Calculated properties

Formula  Case  Method  Remark  ΔΔE_TS (covered − clean, each vs. gas phase) [eV]
reaction Mo(CH2CHCH2)Cp(CO)2* → MoCp(CO)2* + CH2CHCH2* on Mo(321) precovered with 6.6 CO per nm²  slab area 1.67 × 10⁻¹⁴ cm² per cell  rev-vdW-DF2  this method missed its lab check on clean surfaces' barriers; the barrier may be far too high, as the path may not begin at the reactant's lowest pose; the clean surface was searched harder than the layer; the saddle is mainly another motion than the bond's breaking; the clean surface's value is doubtful; it binds differently on the clean surface  1.97
reaction Ru(hfac)2(CO)2* → Ru(hfac)(CO)2* + hfac* on Ru(0001) precovered with 3.8 NH per nm²  1.59 nm² cell, hfac: hexafluoroacetylacetonate  RPBE//rev-vdW-DF2  the clean surface was searched harder than the layer; DFT didn't follow the whole path; the clean surface's value is doubtful; it binds differently on the clean surface  0.71
N₂H₄* → 2 NH₂* reaction on the (211) facet of Ir carrying 1.6 EtCp ligands per nm²  slab area 1.82 × 10⁻¹⁴ cm² per cell  RPBE//rev-vdW-DF2  the clean surface's cell may differ in width  0.49
Rh(hfac)(CO)₂* → Rh(CF₃C(O)CC(CF₃)O)(CO)₂* + H* step on a rhodium(111) surface precovered with 11.4 aluminum atoms per nm²  1.57 nm² cell, hfac: hexafluoroacetylacetonate  optB88-vdW//rev-vdW-DF2  the same calculation in rev-vdW-DF2 missed its lab check on clean surfaces' barriers; the layer has a lower arrangement that the search missed; the surface itself rearranges; the layer rearranges into a higher form than its reference, and a lower one may exist; the search may have missed a lower arrangement of the layer; it binds differently on the clean surface  -1.36